Calculated properties

| Crystal | Space group | Case | Functional | Work function [eV] |
|---|---|---|---|---|
| Nb$_{2}$MoB$_{2}$(211) | P4/mbm | - | DFT-r2SCAN | 4.06 |
| TiW$_{3}$(015) | Immm | - | DFT-r2SCAN | 4.08 |
| PtZn$_{4}$(110) | I4/m | - | DFT-r2SCAN | 3.56 |
| LaSnH(131) | Cmcm | - | DFT-r2SCAN | 3.24 |
| Nd2Ni2In | P4/mbm | (211) surface, no spin | DFT-r2SCAN | 3.34 |
| Nb$_{6}$RhAu(211) | Pm-3 | - | DFT-PBEsol | 4.11 |
| ZrPtSi(013) | Pnma | - | DFT-r2SCAN | 4.22 |
| Sc3Ni2 | P-1 | (1-20) surface, no spin | DFT-r2SCAN | 3.51 |